Compound, Case, Theory, Remark, Shortest edge of the pseudocubic cell [Å], Middle edge of the pseudocubic cell [Å], Longest edge of the pseudocubic cell [Å]
tetragonal P42/nmc ZrO2 with Si substituting 6.25% of the cations, "clamped to the polar phase's (111) plane at +1% biaxial strain, in its own lowest orientation, one quasi-random Zr30Si2O64 cell", r2SCAN+rVV10, "not checked against measurements; the tetragonal cell is distorted, and is tetragonal only on average", 5.065, 5.108, 5.222
tetragonal (P42/nmc) Hf0.5Zr0.5O2 with Gd on 6.25% of the cation sites and compensating vacancies on 1.56% of the O sites, "clamped to the polar phase's (111) plane at -2% biaxial strain, in its own lowest orientation, one quasi-random Hf15Zr15Gd2O63 cell", r2SCAN+rVV10, "not checked against measurements; the tetragonal cell is distorted, and is tetragonal only on average", 5.091, 5.116, 5.207
"La-doped m-HfO2 (P21/c), 6.25 cat% La, with 1.56% compensating O vacancies", "clamped to the polar phase's (111) plane at +2% biaxial strain, in its own lowest orientation, one quasi-random Hf30La2O63 cell", DFT-LDA, not checked against measurements, 4.925, 5.080, 5.283
Pca2₁ Hf0.5Zr0.5O2, "clamped to the polar phase's (001) plane at -1% biaxial strain, in its own lowest orientation, one quasi-random Hf16Zr16O64 cell", DFT (PBEsol), not checked against measurements, 4.984, 5.090, 5.190
"germanium-doped tetragonal ZrO2 (space group P42/nmc) with clustered, neighbouring dopants occupying 12.5% of the cation sites", "stress-free, Zr28Ge4O64 cell", DFT-LDA, not checked against measurements, 5.000, 5.005, 5.133
"Si:HfO2 in the antipolar Pbca phase, 6.25 cation% Si", "clamped to the polar phase's (001) plane at +3% biaxial strain, in its own lowest orientation, one quasi-random Hf30Si2O64 cell", DFT (r2SCAN), not checked against measurements, 4.884, 5.147, 5.457
antipolar o-Hf0.5Zr0.5O2 (Pbca) doped with 3.12 cat.% Ta and with N on 1.56% of the anion sites, "stress-free, one quasi-random Zr16Hf15TaO63N cell", DFT-LDA, not checked against measurements, 4.965, 5.015, 5.190
m-phase HfO2 (P21/c) with a cerium content of 9.38% of all cations, "stress-free, one quasi-random Hf29Ce3O64 cell", r2SCAN+rVV10, -, 5.139, 5.215, 5.300
antipolar orthorhombic (Pbca) Hf0.5Zr0.5O2 with Ge on 6.25% of cation sites and uncompensated O vacancies on 1.56% of O sites, "stress-free, one quasi-random Hf15Zr15Ge2O63 cell", DFT-LDA, not checked against measurements, 4.964, 5.020, 5.182
polar orthorhombic (Pca21) HfO2 with Mg on 3.12% of the cation sites and compensating vacancies on 1.56% of the O sites, "clamped to the polar phase's (001) plane at -3% biaxial strain, in its own lowest orientation, one quasi-random Hf31MgO63 cell", r2SCAN+rVV10, not checked against measurements, 4.865, 5.066, 5.282
"antipolar orthorhombic (Pbca) ZrO2 with Ge on 6.25% of the cation sites, with the dopants filling adjacent cation planes in turn, normal to the polar phase's b axis", "stress-free, Zr30Ge2O64 cell", DFT (r2SCAN), not checked against measurements, 5.038, 5.078, 5.242
"Ba-doped, O-deficient tetragonal HfO2 (P42/nmc) with Ba on 3.12% of cation sites and compensating vacancies on 1.56% of O sites", "clamped to the polar phase's (111) plane at -2% biaxial strain, in its own lowest orientation, one quasi-random Hf31BaO63 cell", r2SCAN+rVV10, "not checked against measurements; the tetragonal cell is distorted, and is tetragonal only on average", 5.076, 5.091, 5.123
"Ga-doped, O-deficient tetragonal ZrO2 (P42/nmc) with Ga on 6.25% of cation sites and compensating vacancies on 1.56% of O sites", "clamped to the polar phase's (111) plane at +2% biaxial strain, in its own lowest orientation, one quasi-random Zr30Ga2O63 cell", r2SCAN+rVV10, "not checked against measurements; the tetragonal cell is distorted, and is tetragonal only on average", 5.103, 5.104, 5.244
"Fe-doped m-HfO2 (P21/c), 6.25 cat% Fe, with 1.56% compensating O vacancies", "stress-free, one quasi-random Hf30Fe2O63 cell", DFT (PBEsol), not checked against measurements, 5.097, 5.154, 5.272
"neodymium-doped HfO2, antipolar orthorhombic phase (Pbca), 6.25% of cation sites doped, 1.56% of oxygen sites vacant as compensation", "stress-free, one quasi-random Hf30Nd2O63 cell", DFT (PBEsol), not checked against measurements, 5.035, 5.082, 5.240
P21/c HfO2 with 6.25% of the cations replaced by Y and 6.25% by Ta, "clamped to the polar phase's (001) plane at -2% biaxial strain, in its own lowest orientation, one quasi-random Hf28Y2Ta2O64 cell", DFT (PBEsol), not checked against measurements, 4.929, 5.130, 5.357